{"formula": "Pt6Al7InSi", "sg": "P1", "xc": "r²SCAN", "mean Al–neighbor distance (11 nearest neighbors) [Å]": 2.811}